DFT results

r2SCAN+U predicts that MgO12W4 (P-42m, No. 111) has a total magnetic moment per atom of 0.00 Bohr magnetons per atom.

r²SCAN gives Pd3BiSb (C2/m) a Drude plasma energy ħΩ_p of 4.50 eV, a square root of the mean-square Fermi velocity of 6.08 ×10⁵ m/s, a product of resistivity and mean free path of 16.0 ×10⁻¹⁶ Ω m², a minimum plasma energy ħω_p of 4.05 eV, a maximum plasma frequency of 5.16 eV and a resistivity × MFP along the best axis of 13.2 ×10⁻¹⁶ Ω m².

r²SCAN gives Hf3P2Sb2Zr (P3m1, No. 156) an average Bader charge of Hf of 1.63 e, an average Bader charge of Zr of 1.57 e, an average Bader charge of Sb of -1.28 e and an average Bader charge of P of -1.95 e.

r²SCAN predicts that La2RhAg (R-3m) has a La 5d contribution to N(E_F) in states per eV per La atom of 0.46, a La 4f contribution to N(E_F) in states per eV per La atom of 0.045, a Rh 4d contribution to N(E_F) in states per eV per Rh atom of 0.066 and an Ag 4d contribution to N(E_F) in states per eV per Ag atom of 0.016.

r²SCAN predicts that NaO9P3Sr (P-1, No. 2) has a number of electrons in occupied 3p states per P atom of 1.1, an occupied P 3p band center relative to the valence band maximum of -5.35 eV, a number of electrons in occupied 2p states per O atom of 5.0 and an occupied O 2p band center relative to the valence band maximum of -2.54 eV.

r2SCAN+rVV10 gives As3GeNa (P21/m, No. 11) an average electron effective mass of 0.21 m_0.

r²SCAN gives Au12BaGa6 (R-3m, No. 166) an average Bader charge of Ba of 1.41 e, an average Bader charge of Au of -0.46 e and an average Bader charge of Ga of 0.69 e.

r²SCAN gives Mg4S6Si (Cc, No. 9) a stiffness matrix element C44 of 22.9 GPa, a stiffness matrix element C55 of 22.2 GPa, a stiffness matrix element C66 of 22.5 GPa, a stiffness matrix element C15 of -3.4 GPa, a stiffness matrix element C25 of 0.2 GPa and a stiffness matrix element C35 of 0.7 GPa.